monoclinic HfO<sub>2</sub> (P2<sub>1</sub>/c), nearest-neighbor C<sub>O</sub>–S<sub>O</sub> pair, charge -1, spin 1/2, on the O site with 4 Hf at a mean 2.20 Å and the O site with 3 Hf at a mean 2.08 Å, about C1 symmetry, nucleus: Hf with 6 O at 2.10 to 2.23 Å, 1 C at 2.20 Å and 1 S at 3.02 Å, 2.2 Å from the atom with the most spin by HSE06 (remark: this charge is never the stable one; the isotropic part lacks core polarization) => principal ¹⁷⁷Hf hyperfine value (smallest in size) -5.81 MHz, principal ¹⁷⁷Hf hyperfine value (middle in size) -8.29 MHz, principal ¹⁷⁷Hf hyperfine value (largest in size) -8.89 MHz